First-principles data

1. Cr$_{2}$BiYO$_{6}$ [R3], +1.2% biaxial strain in the (0001) plane: WC highest spin moment of any atom 2.825 μB
2. Fe$_{2}$KCs$_{5}$O$_{5}$ [Cm]: r2SCAN meta-GGA highest spin moment of any atom 3.500 μB
3. OsNbLi$_{2}$O$_{6}$ [R$\bar{3}$]: rSCAN highest spin moment of any atom 1.958 μB
4. In$_{2}$MoCsF$_{6}$ [Fm$\bar{3}$m]: rev-vdW-DF2 highest spin moment of any atom 2.483 μB
5. Na2FeO4 [Cmcm]: HSE06 hybrid DFT highest spin moment of any atom 1.493 μB
6. epsilon-V$_{2}$LiO$_{5}$: LAK highest spin moment of any atom 0.581 μB
7. FeZnTe2 [P-4m2], +2.4% biaxial strain in the (001) plane: rev-vdW-DF2 highest spin moment of any atom 2.765 μB, total energy per atom referenced to zero strain 3.784 meV per atom, mean in-plane normal stress in the tension-positive convention 1.009 GPa
8. ReMo$_{2}$NbS$_{8}$ [P3m1]: PBE+D3(BJ) (remark: doubtful) highest spin moment of any atom 0.457 μB
9. Ni$_{2}$Na$_{2}$O$_{3}$F$_{2}$ [C2]: PBE+U highest spin moment of any atom 2.050 μB
10. NiBSi9C9 [P3m1]: DFT (PBE) highest spin moment of any atom 0.140 μB
11. Rb2K2Ni2O5 [P21/c]: r2SCAN meta-GGA highest spin moment of any atom 1.730 μB
12. VCsI$_{3}$ [P6$_{3}$/mmc], spins ferromagnetic: DFT (PBEsol) highest spin moment of any atom 2.567 μB; vs experimental value: VCsI3 (CsNiCl3 type, P63/mmc): ordered moment 1.6 μB (for V, extrapolated to 0 K)
13. Ni$_{21}$Ca$_{2}$B$_{6}$ [Fm$\bar{3}$m]: DFT (PBE) highest spin moment of any atom 0.000 μB
14. Co$_{3}$Ca$_{2}$Sr$_{2}$F$_{14}$ [P$\bar{6}$2m]: PBE+U highest spin moment of any atom 2.770 μB
15. Ag4MnAuO5 [Cmcm]: r2SCAN meta-GGA highest spin moment of any atom 3.650 μB
16. Fe$_{4}$Y$_{2}$Ba$_{2}$O$_{11}$ [Cmmm]: PBE+U highest spin moment of any atom 4.250 μB